An O atom (bonded to 3 In and 1 Zn; 3.08 Å from the defect) at interstitial H (charge +1; as a hydroxyl; nearest metals Ga at 2.3 Å, Zn at 2.6 Å, In at 2.8 Å, In at 2.9 Å and In at 3.0 Å) in amorphous InGaZnO4 was studied in r²SCAN (remark: not checked against measurements; a learned potential made the glass; includes a lasting rearrangement of the glass; without the cell's charged background, about 0.2 eV higher per unit of positive charge; with the core hole its sign may differ), where its initial-state O 1s binding-energy shift (relative to its element's mean in the defect-free film) equals -0.03 eV and its initial-state O 1s binding-energy shift (relative to the same atom without the defect) equals 0.01 eV.